We ran Boltzmann equation in r2SCAN on NbCu2KSe4 (Ama2) and found that its mean relative phonon linewidth at 300 K (BTE, r2SCAN) is 13.06 %.